Computed values

| Crystal | Space group | Theory | Mean atomic volume [Å³/atom] |
|---|---|---|---|
| Sc2ZrZn | P4/mmm | r²SCAN | 21.2 |